DFT results

HSE06 ΔSCF on r2SCAN+rVV10 geometries predicts that a Cl atom (bonded to Ta; Cl-Ta 2.33 Å) of intact adsorbed TaCl5 on hydroxylated m-HfO2(-111) with terminal and bridging OH coverages of 2.3 and 2.3 nm⁻² (surface concentration Γ = 0.76 nm⁻²) (remark: not checked against measurements; a bond of the surface opens) has a Cl 2p3/2 CLS relative to gas-phase TaCl5 (Cl bonded to Ta, averaged over 5 atoms) of -2.31 eV.